Q: What does PBEsol give for Hf2Al3 [Fdd2]?
A: The magnetization M is 0.00 μB per atom.